Calculated properties

| Formula | Symmetry | Theory | Remark | Largest spin moment on one atom [μB] |
|---|---|---|---|---|
| orthorhombic Rb₂Mn₃S₄ | Ibam, #72 | r2SCAN+rVV10 | not the ground state | 4.407 |
| triclinic CuB₂SnO₆ | P-1, #2 | AK13 | - | 0.710 |
| trigonal Fe₂Co₃Ge | P-3m1, #164 | r2SCAN | - | 3.146 |
| trigonal BaOsCoO₆ | P312, #149 | vdW-DF2 | - | 0.623 |